Computed values

Compound & Symmetry & System & Functional & Remark & Result \\
\hline
Sc$_{2}$AlN$_{3}$ & Immm, no. 71 & - & SevenNet-l3i5 (machine-learned potential) & - & atomic volume 11 Å^3/atom \\
SnGe6Si3 & R3m & neutral Ge vacancy (site 4 of 6), 30-atom cell, from the pure elements & GGA-PBE & doubtful: it relaxed to a cell whose proportions differ from the given one's by over 8% & formation energy 2.5 eV \\
Na$_{2}$Ga$_{2}$Si$_{3}$GeO$_{12}$ & P1, no. 1 & - & GGA-PBEsol & - & density 4.111 g/cm3; mean distance to the closest neighbouring atom 1.749 Å; unit cell dimension a 5.335 Å; cell parameter along the b axis 6.510 Å; c-axis lattice parameter 6.553 Å; average distance d$_{avg}$ from Si to the 4 nearest atoms 1.641 Å \\
Ba$_{2}$SrTi$_{3}$O$_{9}$ & P4mm, no. 99 & $\mathrm{Cl_{O}}$ (site 6 of 6), 11.1% Cl substitution & GGA-PBEsol & doubtful & total spin magnetic moment of the cell 0.184 μB; largest atomic spin magnetic moment 0.076 μB \\
HfZr$_{3}$O$_{8}$ & I$\bar{4}$2m, no. 121 & - & r²SCAN & doubtful: it includes the strain energy of another functional's geometry & E$_{form}$ -3.8 eV atom⁻¹ \\
Ge$_{2}$Si$_{3}$ & R3m, no. 160 & neutral $\mathrm{Li_{i}}$, 40-atom cell, Si-rich growth conditions & GGA-PBE & - & formation energy 0.3 eV \\
SnHfGe$_{2}$ (11$\bar{2}$0) surface & R3m, no. 160 & 8.7 Å thin film & GGA-PBE & doubtful: the cells may differ in a second way, such as a distortion that only some of them made, so their differences needn't come from the stated change & WF 4.4 eV \\
ZnWO$_{4}$ (001) surface & P2/c, no. 13 & 7.4 Å thin film & GGA-PBEsol & - & electron affinity 5.6 eV \\